DFT results

| compound | symmetry | theory | result |
|---|---|---|---|
| K2Np2VS6 | C2/m | HSE06 | calculated smallest valence-to-conduction band separation at the same k-point 1.51 eV |
| LiTl₂EuCl₆ | #14 | r2SCAN+rVV10 | hull distance 52 meV per atom; atomization energy per atom 3.52 eV per atom; density 4.87 g/cm³; SOC-corrected formation energy -1.830 eV per atom |